1. RhPt2Bi4 (space group C2/m), (001) surface, 18.2 Å film: PET-MAD-S 1.6 (machine-learned potential) γ_surf 1.1 J m⁻²
2. Cu4MnSe4 (001) (space group I-42m), thickness t = 11.1 Å: optPBE-vdW (remark: doubtful: it includes the strain energy of another functional's geometry) γ_surf 0.6 J m⁻²
3. B1 CrN (001), thickness t = 6.1 Å: LDA (remark: not the ground state; doubtful: it includes the strain energy of another functional's geometry) γ_surf 1.2 J m⁻²
4. La4CoTe2 (100) (space group I4/mmm), thickness t = 12.1 Å: WC (remark: doubtful: it includes the strain energy of another functional's geometry) γ_surf 0.7 J m⁻²
5. CaPb2Te3 (010) (space group Immm), thickness t = 9.6 Å: r2SCAN+rVV10 γ_surf 0.4 J m⁻²
6. Ti3Pt2PdZn2Al (010) (space group Amm2), thickness t = 6.4 Å: r2SCAN γ_surf 2.2 J m⁻²
7. LiMgPtSb (110) (space group F-43m), thickness t = 4.6 Å: PBEsol γ_surf 0.7 J m⁻²
8. BaAl2S4 (100) (space group I422), thickness t = 7.7 Å: LDA (remark: doubtful: it includes the strain energy of another functional's geometry) γ_surf 0.3 J m⁻²